Computed values

We ran r²SCAN on B2Be2N5P (C2) and found that its atomic volume is 7.0 Å³/atom.
When CaTl3 intermetallic (Pm-3m) is calculated with GGA-PBEsol, the bulk modulus K is 39 GPa.
When the (0001) surface of CsTbS2 (P63/mmc) (another cut) is calculated with r²SCAN+rVV10 (remark: may be polar), the specific surface energy is 1.40 J/m^2.
When CuO9Sr5 (P2/c) is calculated with r²SCAN+U+rVV10, the net magnetization is 0.00 μB/atom.
As measured, Ti2O3 (α-Al2O3 type, R-3c) has a bulk modulus of 206.1 GPa (300 K, isothermal, Hill average of single-crystal constants, ultrasonic pulse). When bixbyite Ti2O3 (Ia-3) is calculated with r²SCAN+U, the bulk modulus K is 198 GPa.
When C2N4Sn (Pbcn) is calculated with r²SCAN+rVV10, the formation energy is 0.10 eV/atom.
We ran r²SCAN on Ba2PbMoO6 (barium lead molybdenum oxide) (Cmc21) and found that its formation energy is -2.43 eV/atom.
When Sn2BiTe (tin bismuth telluride) (R-3m) is calculated with r²SCAN+rVV10, the calculated energy gap is 0.00 eV.
We ran the study of a defect (r²SCAN, against HSE06's band edges, with one trapped carrier's self-interaction removed) on Al-site Be in AgAlSnS4 (silver aluminum tin sulfide) (I-4) and found that its mid-gap defect formation energy in the most favourable chemical-potential limit is 0.42 eV.
When Mg4InGa7Te16 (magnesium indium gallium telluride) (P-4) is calculated with HSE, the calculated energy gap is 1.35 eV.
We ran r²SCAN on O5SiZn2 (Imm2) and found that its atomic volume is 13.6 Å³/atom.
When BC6NSi8 (P21/m) is calculated with r²SCAN, the formation energy is -0.26 eV/atom.
We ran r²SCAN on the (20-21) surface of Ni6GeP2 (P-62m) (no spin) and found that its specific surface energy is 1.35 J/m^2.
We ran HSE on Al2CuLa2NdO9 (C2/c) (remark: 4f levels left out) and found that its calculated energy gap is 2.20 eV.
We ran r²SCAN on LiAlC (lithium aluminum carbide) (F-43m) and found that its density is 2.60 g/cm^3, its ΔE vs. competing phases is 30 meV atom⁻¹ and its cohesion energy is 4.46 eV/atom.
We ran r²SCAN+rVV10 on B4BeC4Li2 (P21/m) and found that its bulk modulus K is 176 GPa.